{"compound": "HfN", "space_group": "P6₃mc, hexagonal", "method": "PBEsol", "density [g/cm³]": 11.00, "mean distance to the nearest neighbour [Å]": 2.109, "lattice constant a [Å]": 3.467, "lattice constant c [Å]": 5.586, "shortest distance from Hf to another atom [Å]": 2.109, "lab value": "HfN (cubic, Fm-3m): density 13.9 g/cm³"}
{"compound": "FeIr₃Sn₄", "space_group": "R3, rhombohedral", "system": "+2.4% equibiaxial strain in (0001)", "method": "PBEsol", "remark": "not the ground state", "volume [Å³/atom]": 17}